Relaxed structures from a DFT study of Ru(CH2C(CH)CH2)(CO)3 adsorbed on Ru(0001) precovered with 12.6 O per nm²

They can include metastable forms and reference structures, such as a clean host or a free molecule. Learned potentials proposed many of the starting structures, and made any amorphous part.

A slab (C7H5O23Ru101), relaxed in rev-vdW-DF2 with the first 50 atoms held:
136
Lattice="13.5531 0 0 -6.7765 11.7373 0 0 0 25" pbc="T T F"
Ru 0 1.565 6
Ru 2.711 1.565 6
Ru 5.421 1.565 6
Ru 8.132 1.565 6
Ru 10.842 1.565 6
Ru -1.355 3.912 6
Ru 1.355 3.912 6
Ru 4.066 3.912 6
Ru 6.777 3.912 6
Ru 9.487 3.912 6
Ru -2.711 6.26 6
Ru 0 6.26 6
Ru 2.711 6.26 6
Ru 5.421 6.26 6
Ru 8.132 6.26 6
Ru -4.066 8.607 6
Ru -1.355 8.607 6
Ru 1.355 8.607 6
Ru 4.066 8.607 6
Ru 6.776 8.607 6
Ru -5.421 10.955 6
Ru -2.711 10.955 6
Ru 0 10.955 6
Ru 2.711 10.955 6
Ru 5.421 10.955 6
Ru 1.355 0.782 8.138
Ru 4.066 0.782 8.138
Ru 6.777 0.782 8.138
Ru 9.487 0.782 8.138
Ru 12.198 0.782 8.138
Ru 0 3.13 8.138
Ru 2.711 3.13 8.138
Ru 5.421 3.13 8.138
Ru 8.132 3.13 8.138
Ru 10.843 3.13 8.138
Ru -1.355 5.477 8.138
Ru 1.355 5.477 8.138
Ru 4.066 5.477 8.138
Ru 6.777 5.477 8.138
Ru 9.487 5.477 8.138
Ru -2.711 7.825 8.138
Ru 0 7.825 8.138
Ru 2.711 7.825 8.138
Ru 5.421 7.825 8.138
Ru 8.132 7.825 8.138
Ru -4.066 10.172 8.138
Ru -1.355 10.172 8.138
Ru 1.355 10.172 8.138
Ru 4.066 10.172 8.138
Ru 6.777 10.172 8.138
Ru -1.348 3.908 10.249
Ru 6.797 8.613 10.238
Ru 0.011 1.561 10.267
Ru 2.714 1.562 10.273
Ru 5.43 1.56 10.278
Ru 8.13 1.563 10.277
Ru 10.844 1.561 10.264
Ru 1.364 3.916 10.259
Ru 4.076 3.9 10.257
Ru 6.771 3.912 10.269
Ru 9.484 3.924 10.282
Ru 0.012 6.242 10.264
Ru -2.718 6.264 10.256
Ru 2.704 6.266 10.254
Ru 5.42 6.252 10.275
Ru 8.137 6.266 10.27
Ru -4.059 8.605 10.271
Ru -1.351 8.616 10.256
Ru 1.373 8.634 10.264
Ru 4.056 8.649 10.31
Ru -2.697 10.948 10.276
Ru -5.412 10.955 10.275
Ru 0.009 10.963 10.259
Ru 2.727 10.976 10.258
Ru 5.419 10.957 10.252
Ru 0.037 7.774 12.31
Ru -0.005 3.152 12.44
Ru -1.329 5.485 12.391
Ru 1.344 5.549 12.433
Ru 4.012 5.51 12.434
Ru 2.672 7.773 12.37
Ru 5.408 7.823 12.371
Ru 6.791 0.75 12.511
Ru 1.369 0.785 12.495
Ru 4.073 0.769 12.503
Ru 9.494 0.824 12.471
Ru 12.208 0.801 12.469
Ru 2.716 3.134 12.465
Ru 5.431 3.134 12.482
Ru 8.109 3.148 12.503
Ru 10.848 3.148 12.481
Ru 6.73 5.496 12.538
Ru 9.477 5.49 12.502
Ru -2.67 7.805 12.476
Ru 8.121 7.814 12.499
Ru -4.038 10.149 12.484
Ru -1.297 10.135 12.486
Ru 6.767 10.154 12.471
Ru 1.424 10.068 12.586
Ru 4.085 10.054 12.7
O 1.341 3.981 13.633
O 0.015 1.597 13.677
O 2.719 1.574 13.703
O 5.424 1.559 13.698
O 8.132 1.571 13.697
O 10.863 1.578 13.686
O 4.054 3.944 13.671
O 6.749 3.919 13.731
O 9.49 3.922 13.693
O -1.315 3.979 13.665
O -2.627 6.249 13.672
O 8.118 6.271 13.733
O -1.221 8.499 13.663
O -4.038 8.583 13.688
O 6.72 8.588 13.686
O -5.406 10.931 13.674
O -2.676 10.918 13.69
O 0.028 10.911 13.723
O 5.496 11.017 13.699
O 2.706 11.058 13.709
C 5.24 6.363 13.793
C 1.697 8.681 14.174
H 0.73 8.473 14.65
C 4.076 9.306 14.757
Ru 2.735 6.41 14.86
O 5.025 6.467 15.006
H 4.96 8.711 15.007
C 2.792 8.664 15.101
C 0.932 6.145 15.201
H 4.146 10.261 15.298
O -0.125 5.99 15.643
C 3.053 4.964 16.05
C 2.649 7.989 16.36
O 3.236 4.104 16.788
H 1.676 7.992 16.859
H 3.511 7.991 17.032
